* fcc Rh Σ3(112)[1-10] symmetrical tilt grain boundary with Mg solute, 1 solute atom per 0.71 nm²: r2SCAN (remark: not checked against measurements) solute energy at the most stable free-surface site on either side of the fracture, relative to substitutional solution in bulk Rh (negative = segregates) -0.93 eV